DFT results

We ran HISS on the Be(Si)–Ti(Si) complex in 4H-silicon carbide [P63mc, no. 186] (hk configuration on Si sites, total magnetic moment 1 μ_B for q = -1 and 0 μ_B for q = -2) (remark: such values missed their lab check) and found that its relaxation energy (charge -1, from the geometry of charge -2) is 0.64 eV, its Huang Rhys factor (charge -1, from the geometry of charge -2) is 11, its effective phonon energy (charge -1, along the -1/-2 configuration coordinate) is 55 meV, its relaxation energy (charge -2, from the geometry of charge -1) is 0.90 eV, its Huang Rhys factor (charge -2, from the geometry of charge -1) is 12 and its effective phonon energy (charge -2, along the -1/-2 configuration coordinate) is 74 meV.
We ran DD-r2SCAN on the Ba(Hf)–F(O) complex in baddeleyite-type hafnium oxide (O site with Hf coordination number 3 and average bond distance 2.08 Å, supercell moment 0 μB for charge +1, 1 μB for charge 0) (remark: one charge is never the lowest (negative U); from an extrapolated curve; such values missed their lab check) and found that its relaxation energy (charge +1, from the geometry of charge 0) is 2.63 eV and its Huang Rhys factor (charge +1, from the geometry of charge 0) is 53.